At the DFT-PBEsol level, ordered GaP<sub>0.2</sub>As<sub>0.2</sub>Sb<sub>0.6</sub> in R3m, no. 160 shows an E<sub>form</sub> of -0.16 eV atom⁻¹.
According to SevenNet-l3i5 (machine-learned potential), In<sub>4</sub>NAs<sub>3</sub> in Pmm2, no. 25 has an E<sub>form</sub> of -0.06 eV atom⁻¹.
According to DFT (LDA), GeSi3C3Sn in R3m has an E<sub>form</sub> of 0.38 eV atom⁻¹.
According to SevenNet-0 (machine-learned potential), KSbF6 in R-3 has an E<sub>form</sub> of -2.55 eV atom⁻¹.
At the DFT (r2SCAN) level, SnZnMgO<sub>4</sub> in Imma, no. 74 shows an E<sub>form</sub> of -2.13 eV atom⁻¹.
According to DFT (r2SCAN), La<sub>2</sub>AsS in P4/mmm, no. 123 has an E<sub>form</sub> of -2.18 eV atom⁻¹.
At the DFT-PBEsol level, GaAgRhIr in F-43m, no. 216 shows an E<sub>form</sub> of 0.00 eV atom⁻¹.
According to DFT (r2SCAN), Hf2Al in P63/mmc has an E<sub>form</sub> of -0.31 eV atom⁻¹.
According to DFT-PBEsol, HgCdSTe in R3m has an E<sub>form</sub> of -0.30 eV atom⁻¹.
At the PET-MAD-S 1.6 (machine-learned potential) level, Si<sub>5</sub>Sn in I-4m2, no. 119 shows an E<sub>form</sub> of 0.10 eV atom⁻¹.
At the rev-vdW-DF2 level, AlIrRuZr in F-43m, no. 216 shows an E<sub>form</sub> of -0.86 eV atom⁻¹.
At the SCAN+rVV10 level, Zr3S2Se2Te2 in C2/m shows an E<sub>form</sub> of -1.43 eV atom⁻¹.
According to r²SCAN+D4, NaAg4Cl5 in I4/mmm has an E<sub>form</sub> of -0.96 eV atom⁻¹.
According to DFT (r2SCAN), V2O3 in Immm has an E<sub>form</sub> of -2.49 eV atom⁻¹. Experimentally, V2O3 (R-3c) has a formation enthalpy of -290 kcal/mol (298 K).
At the hybrid DFT (HSE06) level, ZrMo<sub>2</sub>N in Cmmm, no. 65 shows an E<sub>form</sub> of -0.41 eV atom⁻¹.
According to RPA@r²SCAN, ZrC in P6/mmm has an E<sub>form</sub> of -0.22 eV atom⁻¹. Measurements on ZrC (Fm-3m) find a formation enthalpy of -48.5 kcal/mol (298 K).
According to r²SCAN+D3(BJ), SnTiCu<sub>2</sub>O<sub>6</sub> in Pmm2, no. 25 (remark: not the ground state) has an E<sub>form</sub> of -1.67 eV atom⁻¹.
At the PET-OMat-S (machine-learned potential) level, InAgSiTe<sub>4</sub> in I-4, no. 82 shows an E<sub>form</sub> of -0.20 eV atom⁻¹.
At the DFT (r2SCAN) level, SnZn3Se4 in R3m shows an E<sub>form</sub> of -0.64 eV atom⁻¹.
At the DFT (r2SCAN) level, KSbS<sub>2</sub> in P-3m1, no. 164 shows an E<sub>form</sub> of -0.78 eV atom⁻¹.
At the r²SCAN+D3(BJ)-ATM level, CaZnCl4 in I41/a shows an E<sub>form</sub> of -2.10 eV atom⁻¹.
At the SevenNet-l3i5 (machine-learned potential) level, ordered AgBa<sub>0.5</sub>Sr<sub>0.5</sub>Sb in P-4m2, no. 115 shows an E<sub>form</sub> of -0.54 eV atom⁻¹.
According to DFT-PBEsol, B5N2P2As in R3m has an E<sub>form</sub> of -0.20 eV atom⁻¹.
According to r²SCAN+SOC, PtInHf<sub>4</sub>N<sub>2</sub> in P-6m2, no. 187 has an E<sub>form</sub> of -1.24 eV atom⁻¹.